At the DFT-PBEsol level, the band of the symmetric N-C stretch of CH3 bonded to N (mixed with the rock of CH3 bonded to N; one mode per cell) at the reacting site before the step O-H* + O-SiMe2(NMe2)* → (O)2SiMe2* + HNMe2 (earlier: SiMe2(NMe2)2 binds at O-H and loses NMe2 as HNMe2) on amorphous SiO2 with a surface OH density of 4.1 nm⁻² (cell area 1.5 nm²) (remark: not checked against measurements; one small patch, and a learned potential made the glass; rough, from few k-points) shows an infrared intensity (per cell, summed over both in-plane directions) of 86 km/mol.

At the PBE0-D3(BJ)//ωB97X-D3(BJ) level, the gas-phase dissociative electron attachment e⁻ + HiPr-amd → CH3CHNC(CH3)NHCH(CH3)2⁻ + CH3 (parent molecule: N,N'-diisopropylacetamidine) (remark: not checked against measurements) shows a thermochemical threshold energy at 0 K of 3.07 eV.

At the LAK on r²SCAN geometries level, an O atom (neighbours Zn at 1.90 Å (which has 4 O), In at 2.07 Å (5 O), In at 2.08 Å (4 O); 2.48 Å from the defect) at an O vacancy holding two H (charge +1; as two H on metals; the missing O was bonded to 2 In and 1 Ga; nearest metals Ga at 1.7 Å, In at 2.0 Å, In at 2.4 Å, Ga at 3.3 Å and Zn at 3.9 Å) in InGaZnO4 in a low-density amorphous state at 4.75 g/cm³ (remark: a learned potential made the glass; the structure isn't a minimum in HSE06; this form is never the stable one in HSE06) shows a net s spin on the atom (in its PAW sphere) of 0.005 electrons and a net p spin on the atom (in its PAW sphere) of 0.045 electrons.

According to optB88-vdW//rev-vdW-DF2, an adlayer of atomic H on Si-terminated C49-TiSi2(021) (axes a < c < b) (1.36 nm² cell) (remark: not checked against measurements) has a mean formation energy per adsorbate (0.7 per nm², against H2(g)) of -0.39 eV, a mean formation energy per adsorbate (2.2 per nm², against H2(g)) of -0.37 eV, a mean formation energy per adsorbate (3.7 per nm², against H2(g)) of -0.34 eV, a mean formation energy per adsorbate (11.1 per nm², against H2(g)) of -0.21 eV, a mean formation energy per adsorbate (13.3 per nm², against H2(g)) of -0.20 eV and a mean formation energy per adsorbate (14.7 per nm², against H2(g)) of -0.19 eV.

At the optB88-vdW//r²SCAN+rVV10 level, the reaction Ru(tmm)(CO)3 → C7H5O3Ru* + H* (by C-H scission, on the surface's metal atoms; Ru(tmm)(CO)3 = tricarbonyl(trimethylenemethane)ruthenium) on Ru(0001)-(2×2)-O (0.25 ML, hcp sites) (1.01 nm² supercell) (remark: not checked against measurements) shows a reaction energy (from the separated reactants to the adsorbed products, with the surface annealed) of -1.79 eV.

At the ωB97M-V//ωB97X-D3(BJ) level, SiH3⁻ formation by electron attachment to gas-phase SiH4 with loss of a neutral hydrogen atom (remark: not checked against measurements) shows a thermochemical threshold energy at 0 K of 2.47 eV.

According to HSE06-D3//r²SCAN+rVV10, Sn(NMe2)4 adsorbed on fluorinated monoclinic HfO2(001), with 7.6 bridging F per nm² (non-dissociative adsorption, θ = 0.95 nm⁻²) (remark: not checked against measurements; one of several forms of this termination; the surface is metastable, as it has a lower form) has an adsorption energy (negative if bound) of -2.97 eV.

According to DFT-PBEsol, layered hexagonal Al0.75Sc0.25N doped with 2.08 cat% B, held flat (fully relaxed, single Al35Sc12BN48 SQS) (remark: not checked against measurements) has a lattice constant a of 3.379 Å and a lattice constant c of 4.269 Å.